First-principles data

1. OH-terminated α-cristobalite SiO₂(101) with 4.9 single Si-OH groups per nm², band of the Si-O stretch of OH bonded to Si (mixed with the motion of the slab's own bonds; bend of OH bonded to Si; the higher in wavenumber of 2 such; 2 modes per cell) at the reacting site after the step O-H* + SiMe3(NEt2) → O-SiMe2(NEt2)* + CH4, slab model with a cell area of 1.6 nm²: rev-vdW-DF2 (remark: not checked against measurements; the product may have lower forms) out-of-plane IR intensity per cell 84 km/mol